Calculated properties

Cl diffusion along the fcc Cu Σ3[1-10](111) STGB was studied in PBEsol (remark: the same calculation in r2SCAN missed its lab check), where its energy of the segregated solute minus that at its most stable site in bulk Cu equals 0.00 eV.
Within RPBE, Mg diffusion along the Cu(111)/Ti(0001) coincidence interface (4:3 surface unit cells, twist angle 30°, in-plane strain in Ti of -0.6% and -0.6%) (remark: the same calculation in r2SCAN missed its lab check; an idealized interface) is found to have an energy of the segregated solute minus that at its most stable site in bulk Cu of -0.06 eV.
Within r2SCAN, Ge diffusion along the coincidence interface of Cu(111) with Si-terminated 3C-SiC(111) (matched at 13:9 surface cells, rotated by 13.9°, SiC strained by -1.4% and -1.4%) (remark: this method missed its lab check; an idealized interface) is found to have an energy of the segregated solute minus that at its most stable site in bulk Cu of -0.45 eV.